Simulation summary

Hf2WIrO8 [Cmm2], neutral Hf vacancy (site 1 of 2), 24-atom cell by r2SCAN → density of states within about 0.4 eV of the Fermi energy 0.370 states/eV per atom